Simulation summary

H_i defect in amorphous In-Ga oxide, cation ratio In:Ga = 1:2, charge -1, as a hydroxyl whose O is bonded to Ga at 1.88 Å, In at 2.21 Å, with the next O 2.26 Å from H by DFT-r2SCAN (remark: a learned potential made the glass; this method's wavenumbers just missed their lab check) → harmonic vibrational frequency of the O-H stretch 3562 1/cm, d(O–H) 0.975 Å, net charge on H by Bader partitioning 0.60 e
H_i defect in amorphous In-Ga oxide, cation ratio In:Ga = 1:5, charge -1, as a hydroxyl whose O is bonded to Ga at 1.83 Å, with the next O 1.76 Å from H by DFT-r2SCAN (remark: a learned potential made the glass; this method's wavenumbers just missed their lab check) → harmonic vibrational frequency of the O-H stretch 3324 1/cm, d(O–H) 0.983 Å, net charge on H by Bader partitioning 0.59 e
hydrogen interstitial in low-density a-InGaZnO4 with a density of 5.24 g cm⁻³, charge -1, as a hydroxyl whose O is bonded to Zn at 1.95 Å, In at 2.19 Å, with the next O 2.64 Å from H by DFT-r2SCAN (remark: a learned potential made the glass; this method's wavenumbers just missed their lab check) → harmonic vibrational frequency of the O-H stretch 3782 1/cm, d(O–H) 0.963 Å, net charge on H by Bader partitioning 0.56 e
H interstitial in amorphous In-Ga-Zn-O (In:Ga:Zn = 10:1:1), charge +1, as a hydroxyl whose O is bonded to In at 2.24 Å, In at 2.28 Å, In at 2.36 Å, with the next O 2.29 Å from H by DFT-r2SCAN (remark: a learned potential made the glass; this method's wavenumbers just missed their lab check) → harmonic vibrational frequency of the O-H stretch 3621 1/cm, d(O–H) 0.974 Å, net charge on H by Bader partitioning 0.59 e
H_i defect in amorphous Ga-Zn oxide, cation ratio Ga:Zn = 1:1, charge -1, as a hydroxyl whose O is bonded to Zn at 1.94 Å, Zn at 2.05 Å, with the next O 1.87 Å from H by DFT-r2SCAN (remark: a learned potential made the glass; this method's wavenumbers just missed their lab check) → harmonic vibrational frequency of the O-H stretch 3560 1/cm, d(O–H) 0.975 Å, net charge on H by Bader partitioning 0.59 e
interstitial H in amorphous In-Ga-Zn oxide (In:Ga:Zn = 3:1:1), charge +1, as a hydroxyl whose O is bonded to In at 2.21 Å, In at 2.23 Å, In at 2.29 Å, with the next O 2.32 Å from H by DFT-r2SCAN (remark: a learned potential made the glass; this method's wavenumbers just missed their lab check) → harmonic vibrational frequency of the O-H stretch 3638 1/cm, d(O–H) 0.972 Å, net charge on H by Bader partitioning 0.58 e
interstitial H in amorphous In-Ga-Zn oxide (In:Ga:Zn = 3:1:2), charge -1, as a hydroxyl whose O is bonded to Ga at 1.89 Å, In at 2.27 Å, with the next O 1.85 Å from H by DFT-r2SCAN (remark: a learned potential made the glass; this method's wavenumbers just missed their lab check) → harmonic vibrational frequency of the O-H stretch 3519 1/cm, d(O–H) 0.973 Å, net charge on H by Bader partitioning 0.58 e
H_i defect in amorphous In-Ga oxide, cation ratio In:Ga = 3:1, charge -1, as a hydroxyl whose O is bonded to Ga at 1.88 Å, In at 2.16 Å, In at 2.63 Å, with the next O 1.64 Å from H by DFT-r2SCAN (remark: a learned potential made the glass; this method's wavenumbers just missed their lab check) → harmonic vibrational frequency of the O-H stretch 3144 1/cm, d(O–H) 0.991 Å, net charge on H by Bader partitioning 0.62 e
interstitial H in amorphous In-Zn oxide (In:Zn = 1:3), charge -1, as a hydroxyl whose O is bonded to Zn at 1.91 Å, Zn at 1.93 Å, with the next O 1.72 Å from H by DFT-r2SCAN (remark: a learned potential made the glass; this method's wavenumbers just missed their lab check) → harmonic vibrational frequency of the O-H stretch 3372 1/cm, d(O–H) 0.981 Å, net charge on H by Bader partitioning 0.61 e
interstitial H in amorphous In-Ga-Zn oxide (In:Ga:Zn = 2:1:2), charge +1, as a hydroxyl whose O is bonded to Zn at 2.03 Å, Zn at 2.10 Å, In at 2.23 Å, with the next O 2.31 Å from H by DFT-r2SCAN (remark: a learned potential made the glass; this method's wavenumbers just missed their lab check) → harmonic vibrational frequency of the O-H stretch 3574 1/cm, d(O–H) 0.976 Å, net charge on H by Bader partitioning 0.60 e
interstitial H in amorphous In-Ga-Zn oxide (In:Ga:Zn = 1:3:6), charge -1, as a hydroxyl whose O is bonded to Ga at 1.89 Å, Zn at 1.99 Å, Zn at 2.12 Å, with the next O 1.87 Å from H by DFT-r2SCAN (remark: a learned potential made the glass; this method's wavenumbers just missed their lab check) → harmonic vibrational frequency of the O-H stretch 3412 1/cm, d(O–H) 0.981 Å, net charge on H by Bader partitioning 0.61 e
interstitial H in amorphous In-Ga-Zn oxide (In:Ga:Zn = 3:2:1), charge +1, as a hydroxyl whose O is bonded to Ga at 1.93 Å, In at 2.23 Å, with the next O 1.75 Å from H by DFT-r2SCAN (remark: a learned potential made the glass; this method's wavenumbers just missed their lab check) → harmonic vibrational frequency of the O-H stretch 3291 1/cm, d(O–H) 0.987 Å, net charge on H by Bader partitioning 0.61 e